First-principles data

crystal	symmetry	case	method	remark	result	observed
BaMgPt	Pnma	-	DFT-PBE	-	density 7.31 g/cc; energy relative to competing phases -27 meV atom⁻¹; cohesive energy 3.66 eV per atom; DOS at EF 0.32 per eV per atom	-
HgB2O4	P21/c	-	r2SCAN+rVV10	-	density 5.69 g/cc; energy relative to competing phases 44 meV atom⁻¹; cohesive energy 5.49 eV per atom	-
K2LiFeI6	P21/c	-	r2SCAN+rVV10	-	site magnetic moment (max.) 3.86 μB; magnetization 0.00 T; energy gain of the FM state over the most stable alternative spin configuration -13 meV per magnetic atom	-
Gd5O10Se2Br3	C2/m	-	r2SCAN+rVV10	the magnetic order is undecided	site magnetic moment (max.) 6.87 μB; magnetization 0.00 T; energy gain of the FM state over the most stable alternative spin configuration -3 meV per magnetic atom	-
PtYb2S4	Cmmm	-	DFT-r2SCAN	-	average volume per atom 22.8 Å³ per atom	-
MgNa2GeS4	Pc	-	r2SCAN+rVV10	-	magnetization M 0.00 μ_B/atom	-
AuGdAs2	Cmce	-	DFT-r2SCAN	the magnetic order is undecided	site magnetic moment (max.) 7.02 μB; magnetization 0.00 T; spin polarization ratio at the Fermi energy (absolute value) 0.0 %; energy gain of the FM state over the most stable alternative spin configuration -3 meV per magnetic atom	-
V4LiO5	I4/m	-	r2SCAN+U	-	density 5.08 g/cc; energy relative to competing phases 2 meV atom⁻¹; DOS at EF 0.40 per eV per atom	-
RuRb2Br4F2	I4/mmm	-	r2SCAN+rVV10	-	site magnetic moment (max.) 1.15 μB; magnetization 0.00 T; energy gain of the FM state over the most stable alternative spin configuration -2 meV per magnetic atom	-
MnThC	P42/mmc	-	DFT-r2SCAN	-	E_form -0.32 eV per atom	-
Ti3O5	C2/m	-	DFT-r2SCAN	-	density 4.29 g/cc; DOS at EF 0.39 per eV per atom	density = 4.24 g/cm³ (monoclinic, theoretical density)
Ca2Ge	Fm-3m	-	DFT-HSE06	-	calculated electronic band gap 1.03 eV	-
GaAgTl2F6	R-3	-	r2SCAN+rVV10	-	magnetization M 0.00 μ_B/atom	-
RhK2S2	Immm	double counting: following, kelvin: 600	PBEsol+DMFT at 600 K	-	share of the density of states projected onto magnetic ions at the poorer edge of that gap 0.0 %	-
NaCrN2	I-42d	-	DFT-r2SCAN	-	density 3.26 g/cc; energy relative to competing phases 60 meV atom⁻¹; cohesive energy 4.03 eV per atom; DOS at EF 0.28 per eV per atom	-
Ta5GeB2	I4/mcm	-	DFT-PBE	-	magnetization M 0.00 μ_B/atom	-
TlLiF2	P4/nmm	-	DFT-r2SCAN	-	density 7.11 g/cc; energy relative to competing phases 57 meV atom⁻¹	-
ScTl2NaF6	P4/mmm	-	DFT-r2SCAN	-	density 6.25 g/cc	-
Th3Cs4O8	R-3m	-	DFT-PBE	-	magnetization M 0.00 μ_B/atom	-
CsCl-type PdLi	-	-	DFT-PBE	-	density 7.02 g/cc; cohesive energy 3.08 eV per atom; DOS at EF 0.34 per eV per atom	-
Al5Ni2La	Immm	-	DFT-PBE	-	E_form -0.60 eV per atom	-
Ti4Ta3V	Im-3m	-	DFT-r2SCAN	-	calculated electronic band gap 0.00 eV	-
PdSc2Li	Fm-3m	-	DFT-PBE	-	E_form -0.44 eV per atom	-
MnTl2F6	F-43m	transition: Néel	r2SCAN+U linear response, Monte Carlo	-	T_N (linear response) 25 K	-